First-principles data

Cd on a lattice site in C (Fd-3m) (charge -1, spin 1/2, about C3v symmetry, nucleus: Cd with 12 C at 1.90 to 2.60 Å, part of the defect, 1.94 Å from the atom with the most spin) was studied in DD-PBE0 on HSE06 geometries, where its Voronoi spin population of the atom equals 0.120 electrons.